Simulation summary

Formula & Theory & Result \\
\hline
HBr adsorbed on Mo(110) & rev-vdW-DF2 & vibrational zero-point energy change accompanying adsorption 0.01 eV; q_Bader(ads) -0.10 e; ΔWF on adsorption, 1.12 nm² per adsorbate -0.44 eV; highest adsorbate normal-mode frequency (harmonic approximation) 1809 cm⁻¹ \\
SiF₃N(CH₃)₂ on tetragonal MoSi₂(112) with Si termination & rev-vdW-DF2 & vibrational zero-point energy change accompanying adsorption 0.03 eV; q_Bader(ads) -0.05 e; ΔWF on adsorption, 1.24 nm² per adsorbate -0.73 eV; highest adsorbate normal-mode frequency (harmonic approximation) 3028 cm⁻¹ \\